Within r2SCAN+rVV10, trigonal As7K4Li3O42Te7 (P3) is found to have an energy above competing phases of 30 meV/atom.
monoclinic KN3 (C2/m) was studied in DFT (r2SCAN), where its energy above competing phases equals 23 meV/atom.
trigonal HNaS (P3112) was studied in DFT (r2SCAN), where its energy above competing phases equals 13 meV/atom.
Within r2SCAN+U, orthorhombic FeLiO4Ru (Imma) is found to have an energy above competing phases of 40 meV/atom.
Within r2SCAN+rVV10, orthorhombic As2O3 (Fdd2) is found to have an energy above competing phases of 21 meV/atom.
Within DFT (PBE), Li4(HF2)F3 (P-6m2) is found to have an energy above competing phases of 19 meV/atom.
Within r2SCANh, monoclinic O5PbTeTh (Cm) is found to have an energy above competing phases of 63 meV/atom.
Within r2SCAN+rVV10, orthorhombic Cl3CrNa (Pnma) is found to have an energy above competing phases of 14 meV/atom.
MgSiAs2 (C222) was studied in DFT (r2SCAN), where its energy above competing phases equals 27 meV/atom.
orthorhombic CuO2Sr was studied in DFT (r2SCAN), where its energy above competing phases equals -10 meV/atom and its cohesive energy equals 4.78 eV/atom.
monoclinic SOCl2·H2O (P21) was studied in r2SCAN+D4, where its energy above competing phases equals 48 meV/atom.
monoclinic Ga2H4NaRb (P21/m) was studied in DFT (r2SCAN), where its energy above competing phases equals 16 meV/atom.